Simulation summary

HSE06 predicts that a Co(Ti) center in rutile (TiO2) (charge +2, spin 3/2, about Cs symmetry, nucleus: O with 3 Ti at 1.91 to 2.01 Å, 4.36 Å from the atom with the most spin, mean of 2 alike) (remark: a lower, rearranged state exists) has an isotropic ¹⁷O hyperfine coupling a of -1.15 MHz, an axial ¹⁷O hyperfine coupling b (A∥ = a + 2b) of -1.02 MHz, a quadrupole coupling eQVzz/h of ¹⁷O of 1.73 MHz, a field-gradient asymmetry η of 0.87, a net spin on the atom (in its Voronoi cell) of 0.015 electrons and a net s spin on the atom (in its PAW sphere) of 0.001 electrons.
r2SCAN predicts that an In atom (bonded to 4 O; 3.80 Å from the defect) at interstitial H (charge -1; as a hydroxyl; nearest metals Ga at 2.3 Å, Zn at 2.5 Å, Zn at 3.0 Å, In at 3.2 Å and Zn at 3.4 Å) in a-In–Ga–Zn–O with cation ratio In:Ga:Zn = 1:3:2 (remark: not checked against measurements; a learned potential made the glass; metals trap two of the electrons, and in HSE06 such forms are almost never as stable as charge +1; without the cell's charged background, about 0.2 eV higher per unit of positive charge; with the core hole its sign may differ) has an initial-state In 1s binding-energy shift (relative to its element's mean in the defect-free film) of 0.10 eV and an initial-state In 1s binding-energy shift (relative to the same atom without the defect) of 0.12 eV.
r2SCAN gives V(Si)–P(Si) in alpha-quartz SiO2 in P3221, #154 (net spin 1 μB at charge -2 and 0 μB at charge -3, in a metastable form at charge -2) (remark: one charge is never the lowest (negative U); an unsure charge correction; less sure for a partly filled level; such barriers missed their lab check, and real ones can be far lower) a classical capture barrier from the configuration-coordinate curves (electron capture at charge -2) of 0.70 eV and a Marcus capture barrier (electron capture at charge -2) of 1.00 eV.
r2SCAN gives Ca at the Σ3 (112)[1-10] symmetric tilt grain boundary in bcc Mo (one solute atom per 0.73 nm²) (remark: this method missed its lab check) a segregation energy from a substitutional site in bulk Mo (negative if bound) (most stable site) of -0.20 eV.
HSE06-D3(BJ)//r2SCAN+rVV10 predicts that the etch step Cl2(g) → 2 Cl (each on 1 Ge) (Cl2 breaking its Cl-Cl bond) on bare Ge(111), with adatoms and rest atoms (2×2) (1.66 nm² cell) (remark: not checked against measurements) has a reaction energy (from the separated reactants to the product) of -4.12 eV.
optB88-vdW//rev-vdW-DF2 predicts that the surface reaction Rh(CH2CHCH2)(CO)2* → Rh(CH2CCH2)(CO)2* + H* over MnP-structured RhSi(011), Si-terminated, axes b < a < c, with a preadsorbed I density of 7.6 per nm² (1.58 nm² cell) (remark: the same calculation in rev-vdW-DF2 missed its lab check on clean surfaces' barriers; an adsorbed state may be short-lived) has an activation barrier from the adsorbed reactant of 3.10 eV.
LDA on PBEsol geometries gives randomly placed interstitial C atoms in Ni2Si in Pnma (6.2 per 100 lattice sites) a density of states at the Fermi level of 0.44 states/(eV atom).
r2SCAN predicts that a W(i) center in rhombohedral BaTiO3 in R3m, #160 (remark: the spin is unsure; a lower state may be missing; the guest may have taken a host atom's site) has a unpaired electrons (charge +6) of 0.0, a unpaired electrons (charge +5) of 1, a unpaired electrons (charge +3) of 1 and a unpaired electrons (charge +2) of 2.
transition-state theory with Eckart tunneling on r2SCAN-D4//ωB97X-D3(BJ) predicts that the gas-phase abstraction Cu(P(CH3)3)(acac) + H → Cu(P(CH2)(CH3)2)(acac) + H2 (acac: acetylacetonate) (remark: not checked against measurements) has a log10 of the rate constant in cm³ molecule⁻¹ s⁻¹ (100 °C, high-pressure limit) of -10.8, a log10 of the rate constant in cm³ molecule⁻¹ s⁻¹ (200 °C, high-pressure limit) of -10.7, a log10 of the rate constant in cm³ molecule⁻¹ s⁻¹ (300 °C, high-pressure limit) of -10.6 and a log10 of the rate constant in cm³ molecule⁻¹ s⁻¹ (400 °C, high-pressure limit) of -10.6.
DD-PBE0 on HSE06 geometries predicts that an Os(Ti) center in antiferrodistortive SrTiO3 (charge +2, spin 1, about C1 symmetry, nucleus: Ti with 6 O at 1.88 to 2.01 Å, 3.94 Å from the atom with the most spin) (remark: hardly checked against measurements for such a metal; some of the distortion may be the host's own) has an isotropic ⁴⁷Ti hyperfine coupling a of 0.82 MHz and an axial ⁴⁷Ti hyperfine coupling b (A∥ = a + 2b) of -0.05 MHz.
r2SCAN ΔSCF on r2SCAN+rVV10 geometries predicts that a C atom (in C4H10Al; bonded to 2 H, C and Al; one of 2 alike) of reacted AlEt3 (split into C4H10AlCl (with Cl from the slab, with no bond to the surface) and C2H5 (on Si)) on Si0.5Ge0.5(100)-(2×1), with one Cl on each dimer atom (coverage 0.82 per nm²) (remark: not checked against measurements; one random arrangement of the alloy; other products may be lower) has a core-level C 1s binding-energy shift (relative to C bonded to 2 H, C and Al in gaseous AlEt3) of -1.01 eV, an initial-state part of the C 1s shift (relative to C bonded to 2 H, C and Al in gaseous AlEt3) of 0.19 eV and a final-state (screening) part of the C 1s shift (relative to C bonded to 2 H, C and Al in gaseous AlEt3) of -1.20 eV.
G0W0@ωB97X-D3(BJ)//ωB97X-D3(BJ) predicts that gaseous ZrOF2 (name: difluorooxozirconium) (remark: not checked against measurements) has a binding energy of occupied level 1 (counted from the highest, with levels of like energy grouped) of 11.6 eV, a binding energy of occupied level 2 (counted from the highest, with levels of like energy grouped) of 11.6 eV, a binding energy of occupied level 3 (counted from the highest, with levels of like energy grouped) of 12.0 eV, a binding energy of occupied level 4 (counted from the highest, with levels of like energy grouped) of 14.6 eV, a binding energy of occupied level 5 (counted from the highest, with levels of like energy grouped) of 14.9 eV and a binding energy of occupied level 6 (counted from the highest, with levels of like energy grouped) of 15.5 eV.
optB88-vdW//rev-vdW-DF2 predicts that the reaction Rh(acac)(cod)* + O* → Rh(cod)* + CH3C(O)2CHC(CH3)O* on Rh(100) (acac: acetylacetonate, cod: 1,5-cyclooctadiene) (remark: this method puts whole depositions too far uphill) has a reaction energy (each species adsorbed separately) of 0.24 eV.
LAK on r2SCAN geometries gives an O atom (bonded to 3 In and 1 Ga; 3.61 Å from the defect) at an O vacancy (charge +2; the missing O was bonded to 2 In and 2 Ga; nearest metals Ga at 2.3 Å, In at 2.3 Å, Ga at 2.4 Å, In at 2.6 Å and Ga at 3.4 Å) in amorphous In-Ga oxide (In:Ga = 3:1) (remark: such values missed their lab check; a learned potential made the glass; includes a lasting rearrangement of the glass) a quadrupole coupling C_Q of ¹⁷O of -2.54 MHz.
r2SCAN predicts that a Mg(i) center in ordered In0.5Al0.5P in P-4m2, #115 has a distance from the Mg atom to its nearest neighbour, P (charge +2) of 2.43 Å.
r2SCAN+rVV10 gives rock salt Al0.75Sc0.25N with As on 4.17% of the anion sites (stress-free, one quasi-random Al36Sc12N46As2 cell) a mean Bader charge of Al of 2.51 e, a mean Bader charge of Sc of 1.90 e, a mean Bader charge of N of -2.36 e and a mean Bader charge of As of -2.29 e.